Calculated properties

Q: What does HSE06 hybrid DFT give for a (001) slab of SrS (strontium sulfide) (about 9 Å thick, with Ba for the outermost Sr)?
A: The calculated band gap is 2.86 eV.

Q: What does DFT (PBE) give for Sb substituting for Mo in WMoSe4 [P-1] (1 in 4) (remark: doubtful)?
A: The net spin moment of the cell is 1 μB.

Q: What does PBE+D3 give for cubic gallium arsenide?
A: The bulk modulus is 67 GPa.
Experiment gives GaAs (F-43m) a bulk modulus of 74.8 GPa (single crystal, 300 K, from single-crystal elastic constants).

Q: What does DFT (PBEsol) give for the (001) surface of PtPdSe4 [P21/c] (5.9 Å film)?
A: The mean distance to the nearest neighbour is 2.376 Å, the distance between the film's outermost nuclei is 4.644 Å and the shortest distance between two atoms is 2.369 Å.

Task: estimate the DFT (PBEsol) result for hexagonal CoAg [P-6m2].
Answer: formation energy 0.47 eV/atom

Q: What does PET-OMat-S+D3(BJ) (machine-learned potential) give for a neutral Sn interstitial (Sn_i) in trigonal ZrSn4S10 [P-3m1] (45-atom cell, from the pure elements)?
A: The formation energy is 0.44 eV.

Q: What does revTPSS give for the (010) surface of HfSiO4 [Cmmm] (13.0 Å film)?
A: The ionization potential is 7.25 eV.

Q: What does DFT (PBEsol) give for a Zr-for-Ta substitution (Zr_Ta) in monoclinic TaWMo2 [P2/m] (12.5% Zr)?
A: The lattice constant a is 2.767 Å, the lattice constant b is 4.460 Å, the lattice constant c is 5.266 Å, the mean distance from the doped site to its 8 nearest neighbours is 2.776 Å and the change in volume per atom is 0.467 %.

Q: What does DFT-LDA give for a neutral As-site vacancy (V_As) (6-fold site) in monoclinic K5SnAs3 [P2_1/c] (36-atom cell, from the pure elements) (remark: doubtful: it includes the strain energy of another functional's geometry)?
A: The formation energy is 1.63 eV.

Q: What does optB88-vdW give for neutral antisite W on the Mo sublattice (W_Mo) in hexagonal ordered W0.5Mo0.5SeTe [P-6m2] (24-atom cell, from the pure elements) (remark: doubtful: it includes the strain energy of another functional's geometry)?
A: The formation energy is 0.59 eV.

Q: What does DFT (PBE) give for a 2D form of ordered Sn2.5Ge2.5H2 (with F for the outermost H)?
A: The calculated band gap is 0.00 eV.

Task: estimate the r2SCAN meta-GGA result for cubic Mo (molybdenum) [Im-3m].
Answer: density of states within about 0.4 eV of the Fermi level 0.607 states/eV per atom